Computed values

formula	case	theory	EA [eV]
MgC2	(110) film, about 14 Å thick	DFT-LDA	4.44